DFT results

hcp Fe (space group P63/mmc), Al substituting for Fe, 1 in 36 by v2-sregTM (remark: doubtful) => mean density of states in a window of roughly ±0.4 eV centred on EF 0.902 states/eV per atom, spin polarization near the Fermi level 0.04 %, maximum spin magnetic moment on a single atom 2.011 μ_B
BiInAu (space group P3m1) by HSE06 => calculated energy band gap 0.00 eV
Rb2TeN2 (space group C2/c), neutral Te vacancy, 30-atom cell by r²SCAN0 => calculated largest gap near EF 2.074 eV, calculated gap between the highest occupied and lowest unoccupied levels 0.803 eV, M_tot per cell 2 μ_B, maximum spin magnetic moment on a single atom 0.106 μ_B
Pd6La2B (space group R-3m), (0001) slab, slab thickness = 5.1 Å by r²SCAN+SOC => mean density of states in a window of roughly ±0.2 eV centred on EF 0.361 states/eV per atom
SnZrS2Se2 (space group Cc), point defect Al_Sn, substituted fraction x = 1/4 by AM05 (remark: doubtful: it includes the strain energy of another functional's geometry) => substitutional energy -0.54 eV
TaYO4 (space group I4_1md), (110) slab, slab thickness = 9.8 Å by GGA-PBEsol => IP 7.18 eV
RhLiRb2H6 (space group P-3m1), (11-20) slab, slab thickness = 11.8 Å by HSE06 => EA 1.46 eV
V2MoMn (space group Pmma) by vdW-DF => calculated energy band gap 0.00 eV